First-principles data

With RPBE, we obtain for the (11-20) surface of Hg2SSe [P3m1] (6.4 Å film) (remark: doubtful: it includes the strain energy of another functional's geometry) a surface formation energy of 0.08 J m⁻².
With r2SCAN, we obtain for Zr2CO(110) surface [#123] (film 4.6 angstroms in thickness) (remark: doubtful: it includes the strain energy of another functional's geometry) a surface formation energy of 1.45 J m⁻².